Computed values

crystal; symmetry; system; method; remark; result
amorphous In-Zn oxide (In:Zn = 2:1); -; "Zn atom (bonded to 5 O; to 4 O without the defect; 2.47 Å from the defect) at interstitial H (charge -1; as a hydroxyl; nearest metals Zn at 2.5 Å, Zn at 2.6 Å, In at 2.6 Å, In at 2.6 Å and In at 2.8 Å)"; DFT-r2SCAN; "not checked against measurements; a learned potential made the glass; it may ionize in a larger cell; metals trap two of the electrons, and in HSE06 such forms are almost never as stable as charge +1; includes a lasting rearrangement of the glass; without the cell's charged background, about 0.2 eV higher per unit of positive charge; with the core hole its sign may differ"; "Zn 1s binding energy shift without final-state effects, relative to the Zn average in the defect-free film -0.39 eV; initial-state contribution to the Zn 1s binding energy shift, referenced to the same atom with no defect present -0.41 eV"
hydroxylated monoclinic HfO2(-111), with 2.3 terminal OH and 2.3 bridging OH per nm², after replacing 3.1 OH per nm² by Cl; -; reaction OH(surface) + HCl(g) → Cl(surface) + H2O(g), 1.31 nm² cell; r²SCAN+rVV10; not checked against measurements; "mean energy change of the reaction on going from zero to this coverage -0.42 eV; avg. reaction energy, initial coverage 1.5 nm⁻², final coverage as stated -0.28 eV"
bare TiN(100) surface; -; 1-octanethiol adsorbed, simulation cell cross-section 1.78 nm²; RPBE//r²SCAN+rVV10; not checked against measurements; energy change on adsorption of the intact molecule (negative if bound) 0.47 eV
Cu at the Σ5 (310)[001] symmetric tilt grain boundary in fcc Al; -; substituting on the most compressed Al site, one solute atom per 1.01 nm²; DFT-r2SCAN; this method missed its lab check; dopant or impurity segregation energy, bulk Al substitutional site as zero (negative if trapped) 0.03 eV
low-density amorphous InGaZnO4 (4.75 g/cm³); -; Ga atom (bonded to 4 O at 1.81 to 1.88 Å), melt-quench model no. 2, without defects; DFT-r2SCAN; "such values missed their lab check; a learned potential made the glass"; "⁷¹Ga quadrupolar coupling constant C_Q -17.7 MHz; electric field gradient asymmetry parameter 0.71"
NaPd3O4; Pm-3n; r2SCAN structure; HSE06 + Boltzmann transport with a constant mean free path; not checked against measurements; "transverse ordinary magnetoresistance Δρ/ρ_0 (three-axis mean, B × mean free path = 100 T·nm) 0.97 %; transverse ordinary magnetoresistance Δρ/ρ_0 (three-axis mean, B × mean free path = 1000 T·nm) 31 %; three-axis-averaged longitudinal orbital magnetoresistance at Bλ = 100 T·nm 0.21 %; three-axis-averaged longitudinal orbital magnetoresistance at Bλ = 1000 T·nm 3.5 %"
amorphous In-Ga-Zn oxide (In:Ga:Zn = 2:1:2); -; "O atom (of a hydroxyl; neighbours Zn at 1.93 Å (which has 4 O), Zn at 2.07 Å (4 O), In at 2.43 Å (5 O); H at 0.979 Å; 0.98 Å from the defect) at interstitial H (charge +1; as a hydroxyl; nearest metals Zn at 2.4 Å, Zn at 2.5 Å, In at 2.8 Å, Ga at 3.0 Å and In at 3.1 Å)"; HSE06 on r²SCAN geometries; "such values missed their lab check; a learned potential made the glass; the sign means little, as η is near 1"; "C_Q(¹⁷O) -5.25 MHz; electric field gradient asymmetry parameter 0.91"
bare Ru(0001); -; "reaction Ti(NMe2)4 → C8H23N4Ti* + H* (by C-H scission; Ti(NMe2)4 = tetrakis(dimethylamido)titanium) at a full inhibitor layer of (dimethylamino)trimethylsilane (bound by SiMe3(NMe2) → SiC5H14N* + ½ H2; 1.9 per nm²), 1.57 nm² cell"; r²SCAN+rVV10; the inhibitors move aside, over an unknown barrier; "reacting C-H distance at the transition state 1.62 Å; reacting H-Ru distance at the transition state 1.70 Å; reacting C-Ru distance at the transition state 2.42 Å"
NiSi thermal ALD with alternating NiCl2 and SiH4 pulses, NiCl2 first, on NiSi(111) with mixed Ni–Si termination; -; doses: 10 Pa for 2 s then 100 Pa for 10 s, with 5 s purges; a mean-field microkinetic model on rev-vdW-DF2 (worse than guessing on published processes); "this model missed its lab check; growth from the precursor alone may be false; some by-products' volatility is assumed; by-products leave only because the model's crowding weakens their binding; unlimited, CVD-like growth from an endless supply of gas, off the film's composition, with solid NiCl2 favoured; the amount may depend on the film's assumed reach"; "net Ni gain per ALD cycle at a substrate temperature of 300 °C 41 atoms/nm²; net Si gain per ALD cycle at a substrate temperature of 300 °C 83 atoms/nm²"
gas-phase electron-impact dissociative ionization PH2(OH) + e⁻ → OH⁺ + PH2 + 2e⁻; -; -; B2GP-PLYP-D3(BJ)//ωB97X-D3(BJ); not checked against measurements; thermochemical onset at 0 K 16.63 eV
tantalum disilicide (TaSi2); P6_222, no. 180; Si-site Pt; RPBE; not checked against measurements; "formation energy relative to the most stable Pt site in the extreme Ta-rich limit, where a native defect has zero formation energy 0.00 eV; formation energy relative to the most stable Pt site in the extreme Si-rich limit, where a native defect has zero formation energy 2.30 eV; formation energy above that of the most favorable Pt site, for chemical potentials at the middle of their allowed range 0.00 eV"
silicon (Si); -; Fe substitutional, charge +1, spin 3/2, about Cs symmetry, nucleus: Si with 3 Si at 2.33 to 2.37 Å and 1 Fe at 2.36 Å, 2.36 Å from the atom with the most spin; DD-PBE0 on HSE06 geometries; "not fully relaxed; may be spin-contaminated; not a gapped ground state in this method; sensitive to the k-mesh"; Voronoi spin population of the atom 0.038 electrons